First-principles data

Q: What does r²SCAN+SOC give for a neutral As vacancy (site 2 of 4) in Ta3MoAs4P4 [Cm] (36-atom cell)?
A: The density of electronic states g(E) within roughly 0.4 eV on either side of the Fermi level is 0.220 states/eV per atom.

Q: What does PBEsol+DMFT give for Sr2RhAuC [P4/mmm, tetragonal]?
A: The computed band gap is 0.00 eV.

Q: What does r2SCAN give for Al substituting for V (site 1 of 3) in TiV3O8 [P1] (1 in 9)?
A: The substitutional energy is -1.17 eV.

Task: estimate the r²SCAN+rVV10 result for the (110) surface of Ga2SiSe [I-42d, tetragonal] (10.0 Å film).
Answer: VBM depth below vacuum 5.21 eV

Q: What does PBEsol give for ordered AgInSe0.5Te1.5 [C2, monoclinic]?
A: The VRH shear modulus G is 14.30 GPa, the modulus of elasticity (Hill average) is 38.91 GPa and the polycrystalline Poisson's ratio ν (Hill average) is 0.360.

Task: estimate the r2SCAN result for the (010) surface of IrPTe [Pmn21, orthorhombic] (9.8 Å film).
Answer: average nearest-neighbor distance 2.420 angstrom, geometric slab thickness excluding atomic radii 9.461 angstrom and shortest interatomic distance d_min 2.303 angstrom

Q: What does HSE06 give for FrK2Ag3Bi2 [R-3m, rhombohedral]?
A: The B_0 is 17 GPa.

Q: What does PBEsol give for a (110) film of InMnI3 (about 8 Å thick (on the ordered crystal's own axes), with Cl for the outermost I)?
A: The average nearest-neighbor distance is 2.606 angstrom, the out-of-plane distance between the outermost atoms is 6.370 angstrom and the distance from a substituted site to the nearest host atom in the film is 2.224 angstrom.

Q: What does r²SCAN+SOC give for a neutral vacant Te site (next to 1 Cu and 2 Pt) in PtCuTe4 [P2/m, monoclinic] (48-atom cell, from the pure elements) (remark: doubtful: it includes the strain energy of another functional's geometry)?
A: The defect formation enthalpy ΔH_f is 1.07 eV.

Q: What does MS-PBEl give for the (100) surface of Y3Pd2 [P4/mbm, tetragonal] (3.8 Å film)?
A: The density of electronic states g(E) within roughly 0.2 eV on either side of the Fermi level is 1.084 states/eV per atom.

Q: What does MACE-MPA-0 (machine-learned potential) give for Sr2NiH5 [I4mm, tetragonal]?
A: The B_0 is 45 GPa.

Q: What does r²SCAN+rVV10 give for an Al-on-Ni substitution in Mn5Ni [P-62m, hexagonal] (16.7% Al)?
A: The density of electronic states g(E) within roughly 0.4 eV on either side of the Fermi level is 1.155 states/eV per atom.